Compound	Symmetry	System	Method	Remark	Result	measured
LaMg$_{5}$Ir$_{2}$	Immm	-	r2SCAN	-	net magnetization 0.00 μB per atom	-
Cu3Au2	P4/m	(121) surface	r2SCAN	-	r²SCAN ΔE$_{ads}$(F) -0.378 eV	-
hcp Sc	P63/mmc	no spin	r2SCAN	-	density 3.00 g/cm^3; cohesive energy 3.99 eV/atom; DOS(E$_{F}$) 2.054 per eV per atom	Sc (P63/mmc): cohesive energy 90.3 kcal/mol, or 3.92 eV per atom (298 K); Sc (hexagonal, P63/mmc): density 2.989 g/cm³
Ni$_{5}$Sn	C2/m	-	r2SCAN	-	modulus of elasticity in shear 71 GPa; E-modulus 188 GPa	-
In$_{2}$TeSe$_{4}$	I4/m	Sn$_{Te}$	the study of a defect (r2SCAN+rVV10, against HSE06's band edges)	-	defect formation energy E$_{f}$ (E$_{F}$ at midgap, most favorable chemical potentials) 0.75 eV	-
La2MgVO6	R-3	-	r2SCAN	-	volume 11.9 A^3/atom	-
Ti$_{2}$InN MAX phase	-	-	r2SCAN	-	density 6.52 g/cm^3; energy above the convex hull of competing phases -39 meV/atom; cohesive energy 5.35 eV/atom; DOS(E$_{F}$) 0.54 per eV per atom	density 6.54 g/cm³ (hexagonal, X-ray density)
ZnNiGeO$_{4}$	Pnma	Vac$_{O}^{×}$, O-rich	r2SCAN+U	-	energy of formation 3.86 eV	-
Ho3Tl	Pm-3m	(100) surface	r2SCAN	-	surface energy per unit area 1.04 J/m^2	-
WZ InP	-	(11$\bar{2}$0) facet	the study of adsorption in HSE06 (starting from r2SCAN's structures)	-	H adsorption energy (HSE06) 0.47 eV	-
Ba$_{17}$CdCr$_{12}$S$_{36}$	P1	-	HSE06	the magnetic order is undecided	maximum local magnetic moment 2.91 μB; J$_{s}$ 0.00 T; energy advantage of parallel spin alignment over the best alternative arrangement -18 meV per magnetic atom	-
Ti7W6O30	P3	-	r2SCAN	-	density 6.01 g/cm^3; energy above the convex hull of competing phases 74 meV/atom; cohesive energy 6.58 eV/atom; DOS(E$_{F}$) 0.22 per eV per atom	-